Simulation summary

## Mg at the Σ17 (410)[001] symmetric tilt grain boundary in fcc Cu, substitutional solute on the Cu site, 3.79 atoms nm⁻²
r2SCAN + Landauer transport results
remark: this method missed its lab check on pure metals' clean boundaries; may not be converged
solute-induced increase in specific grain boundary resistance: 0.009 fΩ m²
resistance-area product: 0.138 fΩ m²
1 − T̄ (T̄ = mean electron transmission probability): 13.5 %
area-normalized Landauer conductance: 0.9819 ×10¹⁵ S/m²

## Zn at the Σ3 STGB (boundary plane (111), tilt axis [1-10]) in bcc Mo, substitutional solute on the Mo site, 2.91 atoms nm⁻²
PBEsol + Landauer transport results
remark: the same calculation in r2SCAN missed its lab check on pure metals' clean boundaries; may not be converged
solute-induced increase in specific grain boundary resistance: 0.054 fΩ m²
resistance-area product: 0.827 fΩ m²
1 − T̄ (T̄ = mean electron transmission probability): 50.9 %
area-normalized Landauer conductance: 0.6153 ×10¹⁵ S/m²

## Ti-containing (21-31) twin boundary (TB) in HCP Ru, substitutional solute on the Ru site, 1.07 atoms nm⁻²
r2SCAN + Landauer transport results
remark: this method missed its lab check on pure metals' clean boundaries; may not be converged
solute-induced increase in specific grain boundary resistance: 0.029 fΩ m²
resistance-area product: 0.796 fΩ m²
1 − T̄ (T̄ = mean electron transmission probability): 54.7 %
area-normalized Landauer conductance: 0.6872 ×10¹⁵ S/m²

## H at the Σ5 (210)[001] symmetric tilt grain boundary in fcc Ir, interstitial site, solute coverage 1.21 atoms/nm²
PBEsol + Landauer transport results
remark: the same calculation in r2SCAN missed its lab check on pure metals' clean boundaries
solute-induced increase in specific grain boundary resistance: -0.008 fΩ m²
resistance-area product: 0.442 fΩ m²
1 − T̄ (T̄ = mean electron transmission probability): 47.8 %
area-normalized Landauer conductance: 1.080 ×10¹⁵ S/m²

## symmetric Σ5 [001] tilt grain boundary on the (310) plane of CsCl-type NiAl containing Mn in place of Ni, with 3.86 solute atoms per square nanometre
r2SCAN + Landauer transport results
remark: this method missed its lab check on pure metals' clean boundaries; what a magnetic solute adds depends strongly on the functional; may not be converged
solute-induced increase in specific grain boundary resistance: 0.262 fΩ m²
resistance-area product: 0.836 fΩ m²
1 − T̄ (T̄ = mean electron transmission probability): 45.6 %
area-normalized Landauer conductance: 0.5448 ×10¹⁵ S/m²

## MnP-type NiSi (110) twin boundary with S in place of Si, with 2.94 solute atoms per square nanometre
PBEsol + Landauer transport results
remark: the same calculation in r2SCAN missed its lab check on pure metals' clean boundaries; may not be converged
solute-induced increase in specific grain boundary resistance: 0.4 fΩ m²
resistance-area product: 1.55 fΩ m²
1 − T̄ (T̄ = mean electron transmission probability): 48.9 %
area-normalized Landauer conductance: 0.3149 ×10¹⁵ S/m²

## Co substituting for Cu at the (211) twin boundary in θ-CuAl2, with 2.71 solute atoms per square nanometre
r2SCAN + Landauer transport results
remark: this method missed its lab check on pure metals' clean boundaries; may include another fault beside the boundary; may not be converged
solute-induced increase in specific grain boundary resistance: 0.113 fΩ m²
resistance-area product: 1.03 fΩ m²
1 − T̄ (T̄ = mean electron transmission probability): 49.4 %
area-normalized Landauer conductance: 0.4813 ×10¹⁵ S/m²

## CsCl-type RuAl Σ3 (111)[1-10] symmetric tilt boundary with S replacing Ru, with 3.24 solute atoms per square nanometre
LAK + Landauer transport results
remark: the same calculation in r2SCAN missed its lab check on pure metals' clean boundaries; may not be converged
solute-induced increase in specific grain boundary resistance: 0.85 fΩ m²
resistance-area product: 2.37 fΩ m²
1 − T̄ (T̄ = mean electron transmission probability): 76.7 %
area-normalized Landauer conductance: 0.3232 ×10¹⁵ S/m²